the interface between Tl(0001) and BaF2(111) (fluorite structure) was studied in r²SCAN+rVV10 with HSE06 band edges, where its n-type Schottky barrier equals 3.00 eV.
Sn(100) on ZrO2(001) (tetragonal zirconia structure) was studied in r²SCAN+rVV10 (remark: this method failed a lab check: a work of adhesion's change between two substrates), where its interfacial cleavage energy equals 0.46 J/m2, its adhesion energy Wad (capped at twice the metal's surface energy) equals 0.46 J/m2 and its angle of contact equals 103 deg.
Within r²SCAN+rVV10 with HSE06 band edges, a Cu(100) [Fm-3m] contact on ScN(100) [Fm-3m] (remark: this method failed a lab check: a barrier's change between two metals on one substrate) is found to have an n-type Schottky barrier of 0.07 eV and a p-type Schottky barrier of 0.86 eV.
Within r²SCAN+rVV10 with HSE06 band edges, R-3m RbLaO2(0001) on Fm-3m Cs2TeBr6(111) is found to have a valence band offset of RbLaO2 with respect to Cs2TeBr6 of 1.65 eV and a conduction band offset of RbLaO2 with respect to Cs2TeBr6 of 3.96 eV.
Within r²SCAN+rVV10, TlInS2(0001) [P63/mmc] on top of Ba2ZnAs2(110) [Ibam] is found to have a work of separation (WoS) of 0.77 J/m2, a shortest film–substrate distance of 3.08 Å and an interface dipole (ID) of 1.04 eV.
Sr3SnO(100) [Pm-3m] on top of ScAs(100) [Fm-3m] was studied in r²SCAN+rVV10, where its work of separation (WoS) equals 1.20 J/m2, its shortest film–substrate distance equals 3.11 Å and its contact potential difference V_CPD equals -1.39 eV.
Within r²SCAN, NiZn on AlN(10-10) is found to have a specific interfacial energy of 2.35 J/m2.
LuSi on Si(001), with interfacial La was studied in r²SCAN, where its specific interfacial energy equals 0.74 J/m2.
amorphous Zn0.8Zr0.2O1.2 on GaN was studied in r²SCAN with hybrid band edges (remark: a learned potential made the glass; this method failed a lab check: barrier for electrons), where its conduction band offset of Zn0.8Zr0.2O1.2 with respect to GaN equals 0.012 eV.
Within r²SCAN, ZrGe on SiGe(110) is found to have a specific interfacial energy of 1.19 J/m2.
the interface between Ag(001) and LiYF4(112) (scheelite structure) was studied in r²SCAN+rVV10 (remark: this method failed a lab check: a work of adhesion's change between two substrates), where its interfacial cleavage energy equals 0.41 J/m2, its adhesion energy Wad (capped at twice the metal's surface energy) equals 0.41 J/m2 and its angle of contact equals 133 deg.
GaN/In0.125Ga0.875N on GaN(0001) was studied in HSE06+SOC, where its conduction band offset of In0.125Ga0.875N with respect to GaN equals -0.339 eV, its computed bandgap of GaN equals 3.223 eV and its computed bandgap of In0.125Ga0.875N equals 2.746 eV.
NbGa3(101) [I4/mmm] on top of La2SiO5(10-1) [P21/c] was studied in r²SCAN+rVV10 (remark: this method failed a lab check: work of separation), where its work of separation (WoS) equals 1.25 J/m2.
Pd(100) [Fm-3m] on top of Bi2SiO5(110) [Cmc21] was studied in r²SCAN+rVV10, where its shortest film–substrate distance equals 2.16 Å and its interface dipole (ID) equals 1.10 eV.
YSi2(10-10) [P6/mmm] on top of RuSi(110) [P213] was studied in r²SCAN+rVV10, where its shortest film–substrate distance equals 2.29 Å and its interface dipole (ID) equals -0.66 eV.
R3m RbIO3(11-20) on Pnma Bi2S3(100) was studied in r²SCAN+rVV10 with HSE06 band edges, where its valence band offset of RbIO3 with respect to Bi2S3 equals -0.69 eV.
ErS on GaN(0001) was studied in r²SCAN with HSE06 band edges (remark: this method failed its lab check; 4f levels left out), where its n-type Schottky barrier equals 1.24 eV and its p-type Schottky barrier equals 1.92 eV.
crystalline Ta/amorphous HfO2, with 7 interfacial O atoms per nm² was studied in r²SCAN with HSE06 band edges (remark: a learned potential made the glass; doubtful), where its p-type Schottky barrier equals 4.128 eV.
Within r²SCAN+rVV10, LaScO3(100) [Pnma] on top of Ta(110) [Im-3m] (remark: this method missed its lab check) is found to have a film material's bulk static relative permittivity normal to the interface of 28.2 and an optical dielectric constant of the film's bulk crystal along the film normal of 4.65.
Fm-3m NbN(100) on P-43n Ag3PO4(100) was studied in r²SCAN+rVV10 (remark: this method failed a lab check: work of separation), where its work of separation (WoS) equals 2.06 J/m2.
Within HSE06+SOC, ZnS0.3125Te0.6875/InAs0.125P0.875 on InP(110) (remark: this method failed a lab check: barrier for electrons) is found to have a conduction band offset of InAs0.125P0.875 with respect to ZnS0.3125Te0.6875 of -0.574 eV.
Ti5Al2C3(0001) [R-3m] on top of KErS2(0001) [R-3m] was studied in r²SCAN+rVV10 (remark: this method failed a lab check: work of separation), where its work of separation (WoS) equals 0.32 J/m2.
Within r²SCAN+rVV10, Ti2O(01-11) [P-3m1] on top of CuBS2(110) [I-42d] (remark: this method failed a lab check: work of separation) is found to have a work of separation (WoS) of 2.03 J/m2.
MgGeAs2(001) [I-42d] on top of Ba2In2O5(100) [Ima2] was studied in r²SCAN+rVV10, where its shortest film–substrate distance equals 1.79 Å.